DFT results

When rhombohedral Rb₃TaPo₃Se (space group R3m) is calculated with r2SCAN shifted to the HSE06 gap+SOC, the theoretical onset above band gap is 0.02 eV, the onset of direct absorption at 10 per μm is 2.04 eV, the direct absorption at 589 nm is 12 per μm and the efficiency of an ideal solar cell 0.5 μm thick by direct absorption is 31.7 %. We ran r2SCAN+rVV10 on triclinic C₁₀H₈F₅O₄Re (space group P1̄) and found that its field gradient Vzz (Re) is -27.9 ×10²¹ V/m², its field gradient's asymmetry (Re) is 0.89, its quadrupole coupling size (Re) is 1310 MHz and its highest NQR line (Re) is 352 MHz. When Nd3CuSnSe7 (space group P63) is calculated with r2SCAN+rVV10 (remark: 4f levels left out), the theoretical least direct gap is 1.57 eV, the theoretical band gap with spin-orbit coupling is 1.49 eV and the theoretical least direct gap with spin-orbit coupling is 1.51 eV. We ran r²SCAN on hexagonal La₃CrWO₆S₃ (space group P6₃/m) and found that its shear modulus is 59.3 GPa, its Young's modulus is 151 GPa, its Poisson ratio is 0.27, its density is 6.53 g/cm³, its hydrostatic bulk modulus is 110 GPa and its universal anisotropy index is 0.07.